r²SCAN+rVV10 predicts that Li3AuS2 [R-3c] has a density of 4.58 g/cm³ and a cohesive energy of 3.57 eV/atom.

DFT-r2SCAN predicts that BeB2C2 [Pmc21] has a density of 2.29 g/cm³ and a cohesive energy of 6.42 eV/atom.

DFT (LDA) predicts that Zr3Pt [Pm-3n] has a density of 10.22 g/cm³ and a states at Fermi level of 1.20 per eV per atom.

r²SCAN+rVV10 predicts that La4Ac2TlIn [P4/mmm] has a density of 8.15 g/cm³, an energy above competing phases of 43 meV/atom, a cohesive energy of 4.01 eV/atom and a states at Fermi level of 1.17 per eV per atom.

DFT-r2SCAN predicts that Cs2HgCl4 [P21/c] has a density of 3.97 g/cm³, an energy above competing phases of 9 meV/atom and a cohesive energy of 2.68 eV/atom.

r²SCAN+rVV10 predicts that NiGe3P4 [I-42m] has a density of 4.45 g/cm³, an energy above competing phases of 11 meV/atom and a cohesive energy of 4.08 eV/atom.

DFT-r2SCAN predicts that Rh2CdIn [R-3m] has a density of 11.02 g/cm³, an energy above competing phases of 5 meV/atom, a cohesive energy of 3.97 eV/atom and a states at Fermi level of 0.36 per eV per atom.

DFT-r2SCAN gives DyCrB4 [Pbam] a density of 7.28 g/cm³, an energy above competing phases of -119 meV/atom and a states at Fermi level of 0.04 per eV per atom.